- C15 Os₂Th: r2SCAN wavelength of the reflectance dip 510 nm, reflectivity at the bottom of the spectral dip 50 %
- tetragonal Rh₄Sc₃Ta [P4/mmm, no. 123]: r2SCAN wavelength of the reflectance dip 480 nm, reflectivity at the bottom of the spectral dip 34 %
- orthorhombic IrRh₅Zr₆ [Immm, no. 71]: r2SCAN wavelength of the reflectance dip 490 nm, reflectivity at the bottom of the spectral dip 36 %
- tetragonal Ba₂In₃Sn₄Zn [P4̄m2, no. 115]: r2SCAN wavelength of the reflectance dip 720 nm, reflectivity at the bottom of the spectral dip 56 %
- Mg3Pd4In [I4/mmm]: r2SCAN wavelength of the reflectance dip 400 nm, reflectivity at the bottom of the spectral dip 35 %
- rhombohedral Hf₅S₈ [R3̄m, no. 166]: r2SCAN wavelength of the reflectance dip 550 nm, reflectivity at the bottom of the spectral dip 13 %
- PtRhSe4 [P2/m]: r2SCAN+rVV10 wavelength of the reflectance dip 720 nm, reflectivity at the bottom of the spectral dip 47 %
- orthorhombic Ag₅La₆Ru [Cmmm, no. 65]: r2SCAN wavelength of the reflectance dip 620 nm, reflectivity at the bottom of the spectral dip 51 %
- rhombohedral Au₃Ca₄Sn [R3̄m, no. 166]: r2SCAN wavelength of the reflectance dip 390 nm, reflectivity at the bottom of the spectral dip 29 %
- tetragonal HfPRh₅ [P4/mmm, no. 123]: r2SCAN wavelength of the reflectance dip 630 nm, reflectivity at the bottom of the spectral dip 49 %
- cubic Al₁₆Os₇Zr₆ [Fm3̄m, no. 225]: r2SCAN wavelength of the reflectance dip 560 nm, reflectivity at the bottom of the spectral dip 53 %
- monoclinic GaIr₂La₂ [C2/c, no. 15]: r2SCAN wavelength of the reflectance dip 540 nm, reflectivity at the bottom of the spectral dip 47 %
- hexagonal ScY₂Zn₆ [P6/mmm, no. 191]: r2SCAN wavelength of the reflectance dip 440 nm, reflectivity at the bottom of the spectral dip 34 %
- orthorhombic B₃ScV [Cmcm, no. 63]: r2SCAN wavelength of the reflectance dip 480 nm, reflectivity at the bottom of the spectral dip 46 %
- tetragonal RuSn₄ [I4/mmm, no. 139]: r2SCAN wavelength of the reflectance dip 680 nm, reflectivity at the bottom of the spectral dip 45 %
- cubic Ir₃Mg₃Si₈ [F4̄3m, no. 216]: r2SCAN wavelength of the reflectance dip 510 nm, reflectivity at the bottom of the spectral dip 36 %